Calculated properties

Crystal  Space group  Case  Method  Remark  Fermi contact hyperfine parameter a of ¹¹⁵In [MHz]  Anisotropic ¹¹⁵In hyperfine interaction constant b (A∥ = a + 2b) [MHz]
bixbyite In2O3  Ia-3  N dopant on an O site, charge 0, spin 1/2, about C1 symmetry, nucleus: In with 5 O at 2.10 to 2.21 Å and 1 N at 2.48 Å, 2.48 Å from the atom with the most spin  hybrid DFT (HSE06)  the isotropic part lacks core polarization  -191  16.5
indium gallium zinc oxide InGaZnO4  P2/m  Zn-on-Ga antisite defect adjacent to a N dopant on an O site, Ga and Zn ordered in rows, charge +3, spin 1/2, on the O site with 1 Ga and 3 In at a mean 2.15 Å, about C1 symmetry, nucleus: In with 6 O at 2.12 to 2.32 Å, 3.07 Å from the atom with the most spin  r²SCAN on HSE06 geometries  the isotropic part lacks core polarization  55.9  2.35